Computed values

P substituting for Al at the Σ9 (221)[1-10] symmetric tilt grain boundary in CsCl-type NiAl, substitutional at an Al site 2.7 Å from the GB plane, one solute per 0.74 nm²; DFT-r2SCAN (remark: not checked against measurements); segregation energy from a substitutional site in bulk NiAl (negative if bound): -0.20 eV